{"compound": "diamond cubic Si", "system": "substitutional N dopant, charge +1, Td symmetry, atom: the defect's N, with 4 Si as neighbours", "method": "r2SCAN", "single-atom (Einstein) wavenumber (stiffest axis, with all other atoms held) [cm-1]": 422, "single-atom (Einstein) wavenumber (middle axis, with all other atoms held) [cm-1]": 421, "single-atom (Einstein) wavenumber (softest axis, with all other atoms held) [cm-1]": 413, "single-atom (Einstein) wavenumber (stiffest axis, with all other atoms held, 64-site cell, one k-point) [cm-1]": 417}
{"compound": "InGaZnO4", "space_group": "P2/m, No. 10", "system": "O self-interstitial, Ga and Zn ordered in rows, charge 0, C1 but nearly Cs symmetry, atom: the defect's O, with 1 O, 1 Ga and 1 In as neighbours", "method": "r2SCAN", "single-atom (Einstein) wavenumber (stiffest axis, with all other atoms held) [cm-1]": 718, "single-atom (Einstein) wavenumber (middle axis, with all other atoms held) [cm-1]": 598, "single-atom (Einstein) wavenumber (softest axis, with all other atoms held) [cm-1]": 187}
{"compound": "4H-SiC", "space_group": "P6_3mc, No. 186", "system": "N–vacancy defect pair (N(C)–V(Si)), 4H polytype, charge -2, C1 but nearly Cs symmetry, atom: the defect's N, with 3 Si as neighbours", "method": "PBEsol at r²SCAN's lattice", "single-atom (Einstein) wavenumber (stiffest axis, with all other atoms held) [cm-1]": 758}
{"compound": "wurtzite ZnO", "space_group": "P63mc", "system": "Si on Zn's site, charge +2, C3v symmetry, atom: the defect's Si, with 4 O as neighbours", "method": "r2SCAN", "single-atom (Einstein) wavenumber (stiffest axis, with all other atoms held) [cm-1]": 618, "single-atom (Einstein) wavenumber (middle axis, with all other atoms held) [cm-1]": 617, "single-atom (Einstein) wavenumber (softest axis, with all other atoms held) [cm-1]": 607}
{"compound": "quartz (SiO2)", "space_group": "P3_221, No. 154", "system": "N–S defect pair (N(O)–S(O)), charge 0, C1 symmetry, atom: the defect's N, with 2 Si as neighbours", "method": "RPBE at r²SCAN's lattice", "single-atom (Einstein) wavenumber (stiffest axis, with all other atoms held) [cm-1]": 993}
{"compound": "monoclinic Ga2O3", "system": "Be–Zn defect pair (Be(Ga)–Zn(Ga)), charge -1, at a 4-fold site of Ga and a 6-fold site of Ga, C1 symmetry, atom: the defect's Be, with 4 O as neighbours", "method": "r2SCAN", "single-atom (Einstein) wavenumber (stiffest axis, with all other atoms held) [cm-1]": 690, "single-atom (Einstein) wavenumber (middle axis, with all other atoms held) [cm-1]": 595, "single-atom (Einstein) wavenumber (softest axis, with all other atoms held) [cm-1]": 462}
{"compound": "2H-MoS2", "system": "N–Nb defect pair (N(S)–Nb(Mo)), 2H polytype, at the measured lattice, charge 0, Cs symmetry, atom: the defect's N, with 2 Mo and 1 Nb as neighbours", "method": "r2SCAN", "single-atom (Einstein) wavenumber (stiffest axis, with all other atoms held) [cm-1]": 578, "single-atom (Einstein) wavenumber (middle axis, with all other atoms held) [cm-1]": 563, "single-atom (Einstein) wavenumber (softest axis, with all other atoms held) [cm-1]": 533}
{"compound": "β-Si3N4", "system": "H–H defect pair (H(i)–H(i)), charge 0, C3h symmetry, atom: the other of the defect's two H, with 1 H as neighbours", "method": "r2SCAN", "single-atom (Einstein) wavenumber (stiffest axis, with all other atoms held) [cm-1]": 3160, "single-atom (Einstein) wavenumber (middle axis, with all other atoms held) [cm-1]": 578, "single-atom (Einstein) wavenumber (softest axis, with all other atoms held) [cm-1]": 573}
{"compound": "α-Al2O3", "system": "C-for-O substitution, charge -2, C1 symmetry, atom: the defect's C, with 5 Al as neighbours", "method": "r2SCAN", "single-atom (Einstein) wavenumber (stiffest axis, with all other atoms held) [cm-1]": 944, "single-atom (Einstein) wavenumber (middle axis, with all other atoms held) [cm-1]": 834, "single-atom (Einstein) wavenumber (softest axis, with all other atoms held) [cm-1]": 725}
{"compound": "bixbyite In2O3", "space_group": "Ia-3", "system": "Al on In's site next to C on O's site, charge +2, C1 symmetry, atom: the defect's C, with 2 O and 1 Al as neighbours", "method": "r2SCAN", "remark": "the structure may be metastable in r2SCAN", "single-atom (Einstein) wavenumber (stiffest axis, with all other atoms held) [cm-1]": 1166, "single-atom (Einstein) wavenumber (middle axis, with all other atoms held) [cm-1]": 1142, "single-atom (Einstein) wavenumber (softest axis, with all other atoms held) [cm-1]": 439}
{"compound": "monoclinic HfO2", "space_group": "P2_1/c, No. 14", "system": "Si–O defect pair (Si(Hf)–O(i)), charge +1, at a 3-fold site of O, C1 symmetry, atom: the defect's Si, with 6 O as neighbours", "method": "r2SCAN", "single-atom (Einstein) wavenumber (stiffest axis, with all other atoms held) [cm-1]": 581, "single-atom (Einstein) wavenumber (middle axis, with all other atoms held) [cm-1]": 448, "single-atom (Einstein) wavenumber (softest axis, with all other atoms held) [cm-1]": 423}
{"compound": "sinoite (Si2N2O)", "system": "Al–vacancy defect pair (Al(Si)–V(O)), charge +1, C1 symmetry, atom: the defect's Al, with 3 N as neighbours", "method": "RPBE at r²SCAN's lattice", "single-atom (Einstein) wavenumber (stiffest axis, with all other atoms held) [cm-1]": 631}
{"compound": "wurtzite GaN", "space_group": "P6_3mc, No. 186", "system": "vacancy–H defect pair (V(Ga)–H(i)), charge -2, Cs symmetry, atom: the defect's H, with 1 N as neighbours", "method": "r2SCAN", "single-atom (Einstein) wavenumber (stiffest axis, with all other atoms held) [cm-1]": 3131, "single-atom (Einstein) wavenumber (middle axis, with all other atoms held) [cm-1]": 1008, "single-atom (Einstein) wavenumber (softest axis, with all other atoms held) [cm-1]": 993}
{"compound": "bixbyite Y2O3", "system": "Al–H defect pair (Al(Y)–H(i)), charge +1, C1 symmetry, atom: the defect's Al, with 4 O and 1 H as neighbours", "method": "r2SCAN", "remark": "the structure may be metastable in r2SCAN", "single-atom (Einstein) wavenumber (stiffest axis, with all other atoms held) [cm-1]": 468, "single-atom (Einstein) wavenumber (middle axis, with all other atoms held) [cm-1]": 461, "single-atom (Einstein) wavenumber (softest axis, with all other atoms held) [cm-1]": 416}
{"compound": "wurtzite BeO", "system": "B–Li defect pair (B(Be)–Li(Be)), charge 0, Cs symmetry, atom: the defect's B, with 4 O as neighbours", "method": "RPBE at r²SCAN's lattice", "single-atom (Einstein) wavenumber (stiffest axis, with all other atoms held) [cm-1]": 896}
{"compound": "monoclinic ZrO2", "system": "C–Ti defect pair (C(O)–Ti(Zr)), charge +2, at a 3-fold site of O, C1 symmetry, atom: the defect's C, with 2 O, 1 Ti and 2 Zr as neighbours", "method": "r2SCAN", "single-atom (Einstein) wavenumber (stiffest axis, with all other atoms held) [cm-1]": 800, "single-atom (Einstein) wavenumber (middle axis, with all other atoms held) [cm-1]": 682, "single-atom (Einstein) wavenumber (softest axis, with all other atoms held) [cm-1]": 516}
{"compound": "hexagonal BN", "system": "Mg–H defect pair (Mg(B)–H(i)), at the measured lattice, charge 0, Cs symmetry, atom: the defect's H, with 1 N and 1 Mg as neighbours", "method": "r2SCAN", "single-atom (Einstein) wavenumber (stiffest axis, with all other atoms held) [cm-1]": 3246, "single-atom (Einstein) wavenumber (middle axis, with all other atoms held) [cm-1]": 1139, "single-atom (Einstein) wavenumber (softest axis, with all other atoms held) [cm-1]": 1048}
{"compound": "wurtzite AlN", "space_group": "P63mc", "system": "interstitial C, charge -2, Cs symmetry, atom: the defect's C, with 1 N and 4 Al as neighbours", "method": "r2SCAN", "single-atom (Einstein) wavenumber (stiffest axis, with all other atoms held) [cm-1]": 981, "single-atom (Einstein) wavenumber (middle axis, with all other atoms held) [cm-1]": 709, "single-atom (Einstein) wavenumber (softest axis, with all other atoms held) [cm-1]": 636}
{"compound": "diamond-cubic Ge", "system": "Si–Sn defect pair (Si(Ge)–Sn(Ge)), at the measured lattice, charge 0, C3v symmetry, atom: the defect's Si, with 3 Ge and 1 Sn as neighbours", "method": "r2SCAN", "single-atom (Einstein) wavenumber (stiffest axis, with all other atoms held) [cm-1]": 353, "single-atom (Einstein) wavenumber (middle axis, with all other atoms held) [cm-1]": 353, "single-atom (Einstein) wavenumber (softest axis, with all other atoms held) [cm-1]": 352}